First-principles data

freestanding (111)-oriented monoclinic HfO2 (P21/c) thin film with a thickness of 3 cation layers, without adsorbed species; r2SCAN+rVV10 (remark: not checked against measurements; the k-mesh can miss a band edge); electron affinity from the bulk CBM, averaged over both surfaces: 2.82 eV
freestanding (110)-oriented tetragonal Hf0.5Zr0.5O2 (P42/nmc) thin film with a thickness of 6 cation layers, indices based on a 3.6 × 3.6 × 5.2 Å unit cell, alternating Hf/Zr layers, 1 substitution(s) of 2 F for one O per 26 Å² on each side; one-shot HSE06 on r2SCAN+rVV10 orbitals and geometries (remark: not checked against measurements; it may have no barrier to the lower form; only metastable; the k-mesh can miss a band edge); electron affinity χ referenced to the bulk CBM on the side with the higher vacuum level: 3.29 eV; electron affinity (EA) based on the bulk conduction band edge, on the side where the vacuum level is lower: 3.23 eV
free-standing ZrO2 slab (parent phase: antipolar orthorhombic Pbca, orientation: (100), cation layers: 6), indexing cell: 10.1 × 5.3 × 5.1 Å, adsorbate: O (as peroxide), coverage per face: 1 O per 27 Å² cell; HSE06 on r2SCAN+rVV10 geometries (remark: not checked against measurements; the k-mesh can miss a band edge); electron affinity from the bulk CBM, averaged over both surfaces: 3.09 eV